(N2)_i in low-density a-InGaZnO4 (ρ = 5.24 g cm⁻³), E_F = E_C, N2 gas reference by DFT-HSE06 (remark: a learned potential made the glass; not checked against measurements; without dispersion) → standard deviation over sites beside voids of the formation energy (charge 0) 0.15 eV